formula & case & functional & remark & ΔE$_{ads}$ for the molecularly adsorbed state (negative = stable) [eV] \\
\hline
methylated amorphous SiO2 (a model of SiOCH), with 2.8 Si-CH3 and 1.4 OH per nm² & bis(diethylamino)silane adsorbed, 1.45 nm² cell & optB88-vdW//r2SCAN+rVV10 & not checked against measurements; one patch of a glass that a learned potential made; the slab may have a lower form & -1.29 \\